First-principles data

Rh5Ga2P (Pbam, #55) was studied in r2SCAN, where its n(Rh 4d) per atom summed over filled states equals 8.3, its occupied Rh 4d band center relative to the Fermi level equals -2.75 eV, its n(Ga 4s) per atom summed over filled states equals 1.1, its occupied Ga 4s band center relative to the Fermi level equals -7.55 eV, its n(Ga 4p) per atom summed over filled states equals 2.0 and its occupied Ga 4p band center relative to the Fermi level equals -4.12 eV.
As measured, Zn2P2S6 (monoclinic, C2/m) has a density of 3.207 g/cm³ (calculated from X-ray cell). Within r2SCAN+rVV10, Zn2P2S6 (P-1, #2) is found to have an E_hull of 1 meV atom⁻¹, an E_coh per atom of 3.42 eV per atom and a crystallographic density Dx of 3.05 g/cm^3.